Crystal  Symmetry  Case  Method  Remark  Result
U₂Co₃Si  P6₃/mmc, #194  (0001) plane strained biaxially by +1.2%  LDA  -  electronic density of states near the Fermi level (within about 0.4 eV) 1.642 states/eV per atom; largest atomic spin magnetic moment 0.000 Bohr magnetons
Ca4Bi2O  I4/mmm  +1% uniaxial strain along [100]  WC  -  electron band mass 0.19 m_0
CsAs4N3O6  P6/mmm  +3.6% shear strain between [1-100] and [11-20]  mBJ  doubtful  hole effective mass (harmonic mean over directions) 2.931 m_0
Ni₅FeCo₄  P4/mmm, #123  -  SevenNet-l3i5 (machine-learned potential)  -  formation energy per atom 0.08 eV atom⁻¹
Na4ZnBi2  R-3m  -  vdW-DF-cx  doubtful: it includes the strain energy of another functional's geometry  formation energy per atom -0.22 eV atom⁻¹
Al5NPSb3  Cm  -  MVS  -  theoretical band gap E_g 0.00 eV
ordered Cd₀.₅Zn₀.₅Se  P3m1, #156  (0001) plane strained biaxially by -3.6%  GGA-PBEsol  -  a-axis length 3.980 angstrom; length of lattice vector c 7.024 angstrom; crystal density 5.787 g/cm^3; nearest-neighbor distance averaged over all atoms 2.466 angstrom; shortest bond length from Zn to its first coordination sphere 2.423 angstrom; distance from zinc to the furthest atom in its first coordination sphere 2.443 angstrom
C4H12Br6O4Ta2  P-1  -  rVV10  -  formation energy per atom -0.87 eV atom⁻¹